First-principles data

According to r²SCAN, Mg at a Σ = 11 (332)[1-10] symmetric tilt GB in body-centred cubic Mo (substituting on the most compressed Mo site, one solute atom per 0.93 nm²) (remark: this method missed its lab check) has a segregation energy from a substitutional site in bulk Mo (negative if bound) of 0.36 eV.